Relaxed structures from a DFT study of Be on Ge's site in Ge (Fd-3m); at the measured lattice

They can include metastable forms, forms that only their symmetry keeps from distorting, and reference structures, such as a clean host or a free molecule. Many lattices were held, and may come from another functional. Learned potentials proposed many of the starting structures, and made any amorphous part.

A supercell with the defect (1 Be and 63 Ge atoms, charge -2), relaxed in r2SCAN:
64
Lattice="-11.3141 0.0001 0 -0.0001 11.3155 0 0 0 -11.3156" pbc="T T T"
Ge -10.637 0.674 -10.635
Ge -4.91 0.763 -10.649
Ge -7.776 3.537 -10.613
Ge -2.155 3.506 -10.635
Ge -10.607 6.368 -10.613
Ge -4.932 6.381 -10.627
Ge -7.763 9.212 -10.627
Ge -2.066 9.234 -10.649
Ge -6.356 2.116 -9.202
Ge -0.708 2.121 -9.209
Ge -9.196 4.948 -9.192
Ge -3.526 4.953 -9.206
Ge -6.352 7.792 -9.206
Ge -0.714 7.788 -9.202
Ge -9.191 10.618 -9.206
Ge -3.52 10.624 -9.229
Ge -7.783 0.714 -7.777
Ge -2.121 0.708 -7.774
Ge -10.616 3.528 -7.771
Ge -4.945 3.536 -7.782
Ge -7.774 6.371 -7.785
Ge -2.115 6.361 -7.776
Ge -10.607 9.199 -7.782
Ge -4.932 9.212 -7.796
Ge -6.367 4.948 -6.362
Ge -9.196 7.778 -6.362
Ge -3.526 7.791 -6.368
Ge -6.353 10.618 -6.368
Ge -9.215 2.102 -6.343
Ge -3.538 2.125 -6.347
Ge -0.727 4.929 -6.343
Ge -0.705 10.606 -6.347
Ge -4.946 6.367 -4.952
Ge -7.777 9.199 -4.952
Ge -10.657 0.737 -4.901
Ge -4.924 0.673 -4.921
Ge -7.787 3.528 -4.943
Ge -2.092 3.487 -4.901
Ge -10.616 6.357 -4.943
Ge -2.156 9.22 -4.921
Ge -6.349 2.12 -3.535
Ge -9.215 4.929 -3.517
Ge -3.539 4.933 -3.539
Ge -6.357 7.787 -3.53
Ge -0.709 7.795 -3.535
Ge -9.21 10.606 -3.539
Ge -0.855 1.975 -3.388
Ge -3.415 10.729 -3.448
Ge -10.656 3.487 -2.151
Ge -4.911 9.234 -2.178
Ge -7.785 0.708 -2.123
Be -2.159 0.67 -2.086
Ge -4.924 3.506 -2.088
Ge -7.783 6.361 -2.129
Ge -2.121 6.358 -2.123
Ge -10.637 9.22 -2.088
Ge -3.414 2.034 -0.828
Ge -0.795 10.73 -0.828
Ge -9.21 2.125 -0.704
Ge -0.704 4.934 -0.704
Ge -6.352 4.953 -0.717
Ge -9.19 7.792 -0.717
Ge -3.52 7.815 -0.723
Ge -6.329 10.624 -0.723

A supercell with the defect (1 Be and 63 Ge atoms, charge -2), relaxed in HSE06:
64
Lattice="-11.3141 0.0001 0 -0.0001 11.3155 0 0 0 -11.3156" pbc="T T T"
Ge -4.909 0.764 -10.65
Ge -2.065 9.235 -10.65
Ge -10.636 0.674 -10.635
Ge -7.777 3.535 -10.612
Ge -2.155 3.508 -10.635
Ge -10.609 6.367 -10.612
Ge -4.936 6.378 -10.623
Ge -7.766 9.208 -10.623
Ge -6.356 2.115 -9.202
Ge -0.708 2.122 -9.21
Ge -9.196 4.948 -9.194
Ge -3.528 4.951 -9.205
Ge -6.356 7.788 -9.202
Ge -0.714 7.788 -9.202
Ge -9.193 10.616 -9.205
Ge -3.524 10.62 -9.229
Ge -7.782 0.711 -7.777
Ge -2.123 0.706 -7.778
Ge -10.615 3.529 -7.773
Ge -4.946 3.534 -7.781
Ge -7.777 6.367 -7.782
Ge -2.118 6.361 -7.777
Ge -10.609 9.198 -7.781
Ge -4.936 9.208 -7.793
Ge -3.536 2.124 -6.35
Ge -6.365 4.948 -6.362
Ge -9.196 7.779 -6.363
Ge -3.528 7.79 -6.366
Ge -6.354 10.616 -6.366
Ge -9.212 2.104 -6.346
Ge -0.725 4.932 -6.346
Ge -0.705 10.608 -6.35
Ge -10.655 0.737 -4.903
Ge -4.924 0.674 -4.922
Ge -7.785 3.529 -4.943
Ge -2.092 3.488 -4.903
Ge -10.615 6.358 -4.944
Ge -4.947 6.366 -4.949
Ge -7.778 9.197 -4.949
Ge -2.156 9.22 -4.922
Ge -6.348 2.122 -3.536
Ge -9.212 4.932 -3.519
Ge -3.537 4.936 -3.538
Ge -6.357 7.787 -3.53
Ge -0.708 7.796 -3.536
Ge -9.208 10.608 -3.538
Ge -0.853 1.977 -3.39
Ge -3.411 10.733 -3.448
Ge -10.655 3.489 -2.151
Ge -4.909 9.235 -2.179
Ge -7.781 0.706 -2.121
Be -2.155 0.674 -2.089
Ge -4.924 3.507 -2.089
Ge -7.782 6.361 -2.126
Ge -2.123 6.363 -2.121
Ge -10.636 9.22 -2.089
Ge -3.41 2.033 -0.833
Ge -0.796 10.734 -0.833
Ge -9.207 2.124 -0.707
Ge -0.705 4.936 -0.706
Ge -6.354 4.951 -0.715
Ge -9.192 7.791 -0.715
Ge -3.524 7.815 -0.719
Ge -6.329 10.62 -0.719

A supercell with the defect (1 Be and 63 Ge atoms, charge -2), relaxed in PBEsol:
64
Lattice="-11.3141 0.0001 0 -0.0001 11.3155 0 0 0 -11.3156" pbc="T T T"
Ge -4.904 0.772 -10.655
Ge -2.057 9.24 -10.655
Ge -10.637 0.675 -10.634
Ge -7.776 3.536 -10.612
Ge -2.154 3.507 -10.634
Ge -10.608 6.368 -10.611
Ge -4.934 6.382 -10.626
Ge -7.762 9.211 -10.626
Ge -6.356 2.114 -9.201
Ge -0.708 2.121 -9.208
Ge -9.196 4.948 -9.193
Ge -3.529 4.952 -9.206
Ge -6.355 7.789 -9.203
Ge -0.715 7.788 -9.201
Ge -9.191 10.616 -9.206
Ge -3.521 10.623 -9.235
Ge -7.784 0.711 -7.776
Ge -2.124 0.705 -7.776
Ge -10.615 3.529 -7.771
Ge -4.947 3.535 -7.781
Ge -7.776 6.368 -7.783
Ge -2.118 6.36 -7.776
Ge -10.608 9.198 -7.781
Ge -4.934 9.211 -7.797
Ge -6.366 4.948 -6.362
Ge -9.196 7.779 -6.362
Ge -3.529 7.791 -6.367
Ge -6.353 10.616 -6.367
Ge -9.216 2.101 -6.342
Ge -3.537 2.125 -6.349
Ge -0.728 4.928 -6.342
Ge -0.704 10.607 -6.349
Ge -4.947 6.367 -4.95
Ge -7.777 9.197 -4.95
Ge -10.662 0.738 -4.896
Ge -4.925 0.674 -4.922
Ge -7.787 3.528 -4.943
Ge -2.092 3.482 -4.896
Ge -10.615 6.357 -4.943
Ge -2.156 9.219 -4.922
Ge -6.35 2.121 -3.535
Ge -9.216 4.928 -3.516
Ge -3.537 4.936 -3.539
Ge -6.358 7.787 -3.529
Ge -0.708 7.794 -3.535
Ge -9.208 10.607 -3.539
Ge -3.405 10.739 -3.452
Ge -0.866 1.963 -3.376
Ge -10.661 3.482 -2.151
Ge -4.906 9.239 -2.187
Ge -7.783 0.705 -2.12
Be -2.165 0.664 -2.081
Ge -4.925 3.507 -2.089
Ge -7.784 6.36 -2.126
Ge -2.124 6.361 -2.12
Ge -10.637 9.219 -2.089
Ge -3.403 2.038 -0.839
Ge -0.792 10.741 -0.839
Ge -9.207 2.126 -0.706
Ge -0.704 4.936 -0.705
Ge -6.353 4.953 -0.715
Ge -9.191 7.791 -0.715
Ge -3.521 7.821 -0.722
Ge -6.323 10.623 -0.722

A supercell with the defect (1 Be and 63 Ge atoms, charge -2), relaxed in RPBE:
64
Lattice="-11.3141 0.0001 0 -0.0001 11.3155 0 0 0 -11.3156" pbc="T T T"
Ge -4.901 0.775 -10.658
Ge -2.054 9.243 -10.658
Ge -10.638 0.674 -10.636
Ge -7.777 3.536 -10.611
Ge -2.156 3.506 -10.636
Ge -10.607 6.367 -10.611
Ge -4.933 6.383 -10.626
Ge -7.761 9.211 -10.626
Ge -6.356 2.114 -9.202
Ge -0.708 2.121 -9.208
Ge -9.196 4.948 -9.192
Ge -3.53 4.952 -9.207
Ge -6.356 7.788 -9.203
Ge -0.715 7.788 -9.202
Ge -9.192 10.615 -9.207
Ge -3.521 10.623 -9.237
Ge -7.784 0.711 -7.775
Ge -2.124 0.705 -7.776
Ge -10.615 3.529 -7.771
Ge -4.947 3.536 -7.781
Ge -7.776 6.368 -7.783
Ge -2.118 6.36 -7.775
Ge -10.608 9.197 -7.781
Ge -4.933 9.211 -7.798
Ge -6.367 4.947 -6.362
Ge -9.196 7.777 -6.362
Ge -3.53 7.791 -6.367
Ge -6.353 10.615 -6.367
Ge -9.217 2.101 -6.341
Ge -3.538 2.125 -6.349
Ge -0.729 4.927 -6.341
Ge -0.704 10.607 -6.349
Ge -4.948 6.367 -4.951
Ge -7.777 9.197 -4.951
Ge -10.665 0.739 -4.893
Ge -4.924 0.673 -4.921
Ge -7.787 3.528 -4.943
Ge -2.09 3.479 -4.893
Ge -10.615 6.357 -4.943
Ge -2.157 9.22 -4.921
Ge -6.35 2.121 -3.535
Ge -9.217 4.926 -3.516
Ge -3.538 4.935 -3.539
Ge -6.357 7.787 -3.529
Ge -0.709 7.794 -3.535
Ge -9.209 10.606 -3.54
Ge -0.873 1.956 -3.369
Ge -3.398 10.747 -3.446
Ge -10.664 3.479 -2.153
Ge -4.902 9.242 -2.19
Ge -7.783 0.705 -2.12
Be -2.164 0.665 -2.081
Ge -4.923 3.506 -2.088
Ge -7.784 6.36 -2.126
Ge -2.124 6.361 -2.12
Ge -10.638 9.221 -2.088
Ge -3.396 2.032 -0.847
Ge -0.798 10.748 -0.847
Ge -9.208 2.126 -0.705
Ge -0.704 4.936 -0.705
Ge -6.352 4.952 -0.713
Ge -9.192 7.792 -0.714
Ge -3.521 7.823 -0.722
Ge -6.321 10.623 -0.722
